First-principles data

crystal  space group  functional  remark  heat of formation [eV atom⁻¹]
BaSr2NiS3O  C2/c, #15  HSE06 hybrid DFT  -  -1.81
Al2B6N5P3  P3m1, #156  PET-OMat-S (machine-learned potential)  -  -0.53
BeCd4S5  I-4m2  DFT (PBEsol)  -  -0.68
In2GaAsSb2  P3m1, #156  mBEEF  -  -0.23
CdTiTeO6  P312, #149  DFT-LDA  -  -2.06
Sn2Sc2Se5  P-3m1, #164  r²SCAN+rVV10  -  -1.22
FrAgCuPo2  I-4m2  OFR2  -  -0.25
Na2AgCuSe2  P-6m2, #187  DFT (PBEsol)  -  -0.54
Ti2TaZrN4  I4/mmm, #139  MACE-MPA-0 (machine-learned potential)  -  -1.53
KRb3Br4F4  Amm2, #38  r2SCAN meta-GGA  -  -2.02
SrCuNiP2  I-4m2, #119  HSE06 hybrid DFT  -  -0.71
MgPb2I6  C2/m, #12  HSE06+D3(BJ)  -  -1.16
PbGeSTe  Cm, #8  SevenNet-0 (machine-learned potential)  doubtful: it relaxed to a cell whose proportions differ from the given one's by over 8%  -0.29
Pd5Al7  I4mm, #107  r2SCAN meta-GGA  -  -0.67
CdSc2O  R3m, #160  DFT-LDA  doubtful: it includes the strain energy of another functional's geometry  -1.80
ZrTi2SSe5  Cm, #8  optB86b-vdW  doubtful: it includes the strain energy of another functional's geometry  -1.27
PdAs2  Pa-3  PET-OMAD-S (machine-learned potential)  -  -0.34
Mg2Hg4SeS5  Cm, #8  r2SCAN meta-GGA  -  -0.68
TiW  P4/nmm, #129  RPA@r²SCAN  -  0.05
Nb2CuSn  P4/mmm  DFT-LDA  -  -0.10
HgAl2Se2  R-3m, #166  PET-OMAD-S (machine-learned potential)  doubtful: it relaxed to a cell whose proportions differ from the given one's by over 8%  -0.48
Mo2Ge  I4/mmm  BEEF-vdW  -  0.01
VIr2Ni2  C2/m, #12  HSE06 hybrid DFT  -  -0.21
Pd5SnGe  P4/mmm, #123  HSE06 hybrid DFT  doubtful: it includes the strain energy of another functional's geometry  -0.71